We ran transition-state theory on r2SCAN+rVV10 on the reaction N-H* + MoO2(acac)2 → N-MoO2(acac)* + Hacac (MoO2(acac)2 = bis(acetylacetonato)dioxomolybdenum) at a full inhibitor layer of acetic acid (bound by AcOH + NH2* → C2H3O2* + NH3; 4.3 per nm²), less one molecule per cell, on amorphous Si3N4 with 4.3 NH2 and 4.3 NH per nm² (1.16 nm² cell, gas at 10 Pa) (remark: not checked against measurements; crowded by its periodic images; its edge-sharing tetrahedra may be unusually reactive; one patch of a glass that a learned potential made; the slab has a lower form; with estimated vibrations) and found that its log10 of the net rate per site in s⁻¹, ignoring competing reactions (150 °C) is -7.7, its log10 of the net rate per site in s⁻¹, ignoring competing reactions (250 °C) is -7.0 and its log10 of the net rate per site in s⁻¹, ignoring competing reactions (350 °C) is -6.5.
When the reaction Ru(dmpd)* + H2 → RuH(dmpd)* + H* (with that H on an atom that held the fragment) on amorphous SiO2 with 4.1 OH per nm², carrying the product of O-H* + Ru(dmpd)2 → O-Ru(dmpd)* + Hdmpd (cell footprint 1.45 nm², gas pressure set to 10 Pa) is calculated with transition-state theory on r2SCAN+rVV10 (remark: not checked against measurements; one patch of a glass that a learned potential made; the precursor's own reaction is doubtful; the product can fall back, so it assumes a further step that takes 1 s; the slab has a lower form), the log10 of the net rate per site in s⁻¹, ignoring competing reactions (150 °C) is -10.4, the log10 of the net rate per site in s⁻¹, ignoring competing reactions (250 °C) is -10.5, the log10 of the net rate per site in s⁻¹, ignoring competing reactions (350 °C) is -10.5 and the log10 of the net rate per site in s⁻¹, ignoring competing reactions (450 °C) is -10.5.
We ran transition-state theory on rev-vdW-DF2//r2SCAN+rVV10 on the reaction Hf(NMe2)4 → Hf(NMe2)3* + NMe2* (Hf(NMe2)4 = tetrakis(dimethylamido)hafnium) at a full inhibitor layer of acetic acid (bound by AcOH → C2H3O2* + ½ H2; 7.6 per nm²) on bare ruthenium(0001) (cell footprint 1.57 nm², gas pressure set to 10 Pa) (remark: not checked against measurements; from a constrained structure, not a true saddle; the final products' energy is unknown; the inhibitors move aside, over an unknown barrier; with estimated vibrations) and found that its log10 of the net rate per site in s⁻¹, ignoring competing reactions (150 °C) is -65.4, its log10 of the net rate per site in s⁻¹, ignoring competing reactions (250 °C) is -54.2 and its log10 of the net rate per site in s⁻¹, ignoring competing reactions (350 °C) is -46.5.